Crystal	System	Method	Remark	ΔETS (vs. separated reactants) [eV]	Activation barrier from the adsorbed state [eV]	Change in transition-state energy due to the inhibitor (inhibited − uninhibited, most favorable site on each) [eV]	ΔE_rxn (separated reactants → adsorbed products) [eV]	Reaction energy from the separated reactants to the separated products [eV]
amorphous SiO₂ with 4.1 OH/nm²	reaction O-H* + MoOCl4 → O-MoOCl3* + HCl at a full inhibitor layer of acetic acid (bound by AcOH + OH* → C2H3O2* + H2O; 3.4 per nm²), less one molecule per cell,, lateral cell area: 1.45 nm²	HSE06-D3(BJ)//r2SCAN+rVV10	not checked against measurements; one patch of a glass that a learned potential made; the slab has a lower form	0.16	1.13	0.57	-0.70	-0.41